Calculated properties

Formula & Symmetry & Case & Functional & Result \\
\hline
Mo3S2Se3Te & Cm & sheet, 1 layer & PET-OMAD-S+D3(BJ) (machine-learned potential) & E_f -0.6 eV per atom \\
orthorhombic MgTiAu4 & Cmmm, #65 & - & MS-PBEl & computed bandgap 0.0 eV \\
Sr2LaF8 & Immm & (001) surface, 12.1 Å film & GGA-PBEsol & DOS near E_F (about ±0.2 eV) 0.630 states/eV per atom \\
LaBr3 (lanthanum(III) bromide) & - & thin (0001)-oriented layer, roughly 11 Å in thickness, outermost Br sites occupied by I & TASK & VBM depth below vacuum 6.4 eV \\